Simulation summary

HSE06 gives Sn3WO6 (space group P21/m) a computed smallest valence-to-conduction band separation at the same k-point of 3.39 eV, a volumetric mass density of 5.81 g/cm3 and a decomposition energy (negative if stable) of 62 meV atom⁻¹. HSE06 gives Tl2Ag2HgZn3As4Se12 (space group P1) a computed smallest valence-to-conduction band separation at the same k-point of 2.19 eV. HSE06+D3 predicts that titanium(IV) oxide (space group #148) has a computed smallest valence-to-conduction band separation at the same k-point of 4.78 eV, a volumetric mass density of 3.68 g/cm3 and a decomposition energy (negative if stable) of 95 meV atom⁻¹. Experimentally, TiO2 (anatase, I41/amd) has a smallest direct gap of 3.5 eV. Experimentally, TiO2 (rutile, P42/mnm) has a density of 4.17 g/cm³ (given as specific gravity). HSE06 predicts that indium antimonate (space group #109) has a computed smallest valence-to-conduction band separation at the same k-point of 2.21 eV.